Computed values

Ga-substituted Al(111) with 25% Ga in the first atomic layer was studied in RPBE (remark: the added element's arrangement is assumed), where its work function φ equals 3.94 eV.

Within r²SCAN, the (10-10) surface of ZrB2 in P6/mmm (AlB2-type structure, 16.5 Å slab, with a stepped cut in a cell of 3.17 × 7.10 Å) (remark: r2SCAN probably overstates the clean faces' magnetism) is found to have a work function φ of 4.17 eV. In the lab, ZrB2 (P6/mmm) shows a work function of 3.67 eV (extrapolated to 0 K; increases linearly with temperature, thermionic emission).

Within r²SCAN, a (110)-oriented tetragonal ruthenium dioxide surface in P42/mnm (rutile structure, 15.8 Å thick slab, O-terminated on both sides, relaxed in a (1×1) surface cell, cleaved between atomic planes 0.70 Å apart) is found to have a work function φ of 5.45 eV. In experiments on RuO2 (P42/mnm), the work function is 5.1 eV.

Within LDA on rescaled PBEsol geometries, a (243)-oriented cubic titanium nitride surface in Fm-3m (bulk-terminated steps on N-terminated (111) terraces, second most stable edge termination in PBEsol at chemical potentials midway between the elemental limits, lowest-coordinated atom N (CN = 2), stoichiometric) (remark: not checked against measurements) is found to have a work function φ of 6.74 eV. In experiments on TiN (Fm-3m), the work function is 4.7 eV.

Cu(100) with Bi in a quarter of its top layer was studied in RPBE (remark: the added element's arrangement is assumed), where its work function φ equals 3.93 eV.

The (7 5 -1) surface of Ir in Fm-3m (unreconstructed, vicinal to (110)) was studied in LDA on rescaled PBEsol geometries (remark: not checked against measurements), where its work function φ equals 5.31 eV.

a (111)-oriented cubic indium antimonide surface in F-43m (18.9 Å thick slab, stepped cut, 9.27 × 9.27 Å surface cell, γ = 60°) was studied in r²SCAN (remark: may depend on the slab's thickness), where its work function φ (the lower of its 2 distinct values) equals 4.22 eV and its work function φ (the higher of its 2 distinct values) equals 4.55 eV.

Within r2SCAN+rVV10 on rescaled PBEsol geometries, the (354) surface of Ni in Fm-3m (unreconstructed, vicinal to (111)) (remark: not checked against measurements) is found to have a work function φ of 4.69 eV. As measured, Ni (Fm-3m) has a work function of 5.04 eV.

the silver (111) surface under a 1.5% biaxial tension was studied in RPBE, where its work function φ equals 4.19 eV.

The (3 3 -2) surface of MoSi2 (C11b structure, unreconstructed, vicinal to (110), second lowest-energy edge termination in PBEsol at midway chemical potentials, whose least coordinated atom is Si with 5 neighbours, stoichiometric) was studied in r2SCAN+rVV10 on rescaled PBEsol geometries (remark: not checked against measurements), where its work function φ equals 4.39 eV.

Within RPBE on rescaled PBEsol geometries, the (11 9 -1) face of cubic rhodium in Fm-3m (vicinal to (110), no surface reconstruction) (remark: not checked against measurements) is found to have a work function φ of 4.42 eV.

Within r2SCAN+rVV10 on rescaled PBEsol geometries, the (10-11) surface of Co in P63/mmc (unreconstructed, terrace ending in a close pair of planes) (remark: not checked against measurements) is found to have a work function φ of 4.83 eV. Experiment gives Co (phase not stated) a work function of 5 eV (clean surface in vacuum).